r²SCAN run on Cs₂YbFeC₆N₆ (space group Fm3̄m) finished: volume = 20 Å³/atom
r²SCAN run on AuIr₂Ca₆ (space group Immm) finished: nearest neighbours (Ir–Ir) = 2.56 Å, nearest neighbours (Ca–Ir) = 2.84 Å, nearest neighbours (Ir–Au) = 2.86 Å, nearest neighbours (Ca–Au) = 3.19 Å